DFT results

[r2SCAN] Ca2YRuO6 in Pc: Y 4d electron count per atom (filled states) = 1.2, VBM-referenced center of mass of the occupied Y 4d partial DOS = -2.95 eV, Ru 4d electron count per atom (filled states) = 5.5, VBM-referenced center of mass of the occupied Ru 4d partial DOS = -4.07 eV, O 2p electron count per atom (filled states) = 5.0, VBM-referenced center of mass of the occupied O 2p partial DOS = -2.46 eV